Computed values

formula; system; theory; remark; segregation energy from the film's middle (negative if favorable) [eV per Ca]
polar o-phase (Pca21) Hf0.5Zr0.5O2 (100) film with 6 layers of metal ions and vacuum on both sides; c as polar axis, alternating Hf and Zr planes, 1×2 cell, no passivation, 1 Ca for Hf with 1 O vacancy per cell of 51 Å², dopants in the sub-surface cation layer at the face lower in vacuum level before doping; r²SCAN on r²SCAN+rVV10 geometries; "the same calculation in r2SCAN+rVV10 missed its lab check; includes a move of the O vacancy to the surface; the doped film is only metastable with the dopants in the middle; includes a rearrangement of a face with the dopants in the middle"; -0.522